Simulation summary

C13H15F3N2OS in P2_1 was studied in r²SCAN+rVV10, where its hole effective mass perpendicular to the bc plane equals 9.7 m_0 and its mh* (∥ b) equals 12 m_0. Within r2SCAN meta-GGA, Mn4ZnC2P in P-6m2 is found to have an average Bader volume per Mn atom of 9.3 Å^3, an average Bader volume per Zn atom of 16.2 Å^3, an average Bader volume per C atom of 9.8 Å^3 and an average Bader volume per P atom of 14.9 Å^3. Within r2SCAN meta-GGA, Ba2CuIn7 in P-4m2 is found to have an atomic volume of 28.6 A^3/atom. Ba4Ag3Ga in Pmm2 was studied in r2SCAN meta-GGA, where its K0 equals 23 GPa. Within r2SCAN meta-GGA, La2MgInN in P4/mmm is found to have a D(EF) of 0.25 per eV per atom. Within r²SCAN+rVV10, Ba3TaAs3O in Pnma is found to have a 5p orbital population per Ba atom (occupied states) of 6.0, a normalized first moment of the occupied Ba 5p projected density of states about the VBM of -12.88 eV, a 5d orbital population per Ta atom (occupied states) of 3.5, a normalized first moment of the occupied Ta 5d projected density of states about the VBM of -2.61 eV, a 4s orbital population per As atom (occupied states) of 1.7 and a normalized first moment of the occupied As 4s projected density of states about the VBM of -9.40 eV. Mn3RuRh12 in P4/mmm was studied in r2SCAN meta-GGA, where its 3d orbital population per Mn atom (occupied states) equals 5.5, its mean energy of the filled manganese 3d states measured from the Fermi level equals -2.79 eV, its 4d orbital population per Ru atom (occupied states) equals 7.1, its mean energy of the filled ruthenium 4d states measured from the Fermi level equals -3.16 eV, its 4d orbital population per Rh atom (occupied states) equals 8.2 and its mean energy of the filled rhodium 4d states measured from the Fermi level equals -2.91 eV. ε-titanium hydride in I4/mmm was studied in r2SCAN meta-GGA, where its single-crystal elastic constant C11 equals 238 GPa, its single-crystal elastic constant C12 equals 107 GPa, its single-crystal elastic constant C13 equals 117 GPa, its single-crystal elastic constant C33 equals 186 GPa, its single-crystal elastic constant C44 equals 19.8 GPa and its single-crystal elastic constant C66 equals 6.7 GPa. Within r2SCAN meta-GGA, Y3Mg3IrCuZn in P-6 is found to have a modulus of the zinc nuclear quadrupole coupling e²Qq/h of 7.45 MHz and a highest ν_NQR(Zn) of 2.24 MHz. Within r²SCAN shifted to the HSE06 gap, RbKBeH4 in Cmcm is found to have a zero-frequency electronic refractive index of 1.60, an electronic part of the relative permittivity (εel) of 2.55, a 589 nm refractive index of 1.63, an optical anisotropy Δn in the long-wavelength limit of 0.010, a birefringence at 589 nm of 0.013 and a constringence of 30. SrBi2Se4 in Cmcm was studied in r²SCAN+rVV10, where its conduction-band effective mass equals 0.21 m_0. Within r2SCAN meta-GGA, Sr6Sn2N in P-3m1 is found to have a net μ_spin (SOC) of 1.00 μB per formula unit.